Within rev-vdW-DF2, the band of the C-C stretch of CH2 bonded to two C (mixed with the bend of CH bonded to two C and Ir; rock of CH2 bonded to two C; the 3rd highest in wavenumber of 4 such; one mode per cell) at the reacting site after the step O-H* + Ir(EtCp)(cod) → O-Ir(cod)* + EtCpH (cod = 1,5-cyclooctadiene) on α-cristobalite SiO2(101) with 4.9 single silanols per nm² (1.6 nm² cell) (remark: not checked against measurements; the product may have lower forms) is found to have an IR band intensity per simulation cell (electric field along the surface normal) of 1.3 km/mol.